First-principles data

We ran DFT-r2SCAN on LaRu2Si2 [I4/mmm] and found that its root-mean-square Fermi velocity is 5.73 10⁵ m/s, its plasma frequency along a is 3.37 eV, its plasma frequency along b is 3.37 eV and its plasma frequency along c is 5.49 eV. We ran r2SCAN+rVV10 on EuAg₁₆Hg₇Ge₈Te₁₆Se₁₆ [P2, #3] (remark: the magnetic order is undecided) and found that its largest atomic moment is 6.81 μB, its magnetisation is 0.04 T and its lead of parallel spins over the best other order is 0.0 meV per magnetic atom. We ran r2SCAN+rVV10 on CsAg4I5 [P213] and found that its volume is 36.4 Å³/atom. When Ti₃Re₄Si [Im3̄m, #229] is calculated with DFT-r2SCAN, the density is 13.19 g/cm³, the energy above competing phases is 170 meV/atom, the cohesive energy is 6.52 eV/atom and the states at Fermi level is 0.80 per eV per atom. We ran r2SCAN+rVV10 on GeI₂ [P3̄m1, #164] and found that its density is 5.08 g/cm³, its energy above competing phases is -41 meV/atom and its cohesive energy is 2.63 eV/atom. We ran a calculation of effective masses (r2SCAN on HSE06's structure, without spin-orbit coupling) on delta-BiB₃O₆ and found that its distance from the electrons' edge to the other spin's is 0.00 eV, its electrons' distance to the next band at their edge is 0.24 eV, its holes' least distance to the next band, among the states near their edge is 0.00 eV, its hole mass in the lightest direction is 1.14 mₑ, its distance from the holes' edge to the other spin's is 0.00 eV and its holes' distance to the next band at their edge is 0.01 eV. When the (101̄3) Ta₅CN₄ surface [P6̄m2, #187] is calculated with DFT-r2SCAN, the surface energy is 3.03 J/m2. When La2GaAlO6 [R-3] is calculated with TASK, the calculated excess of the least direct gap over the band gap in TASK is 0.09 eV.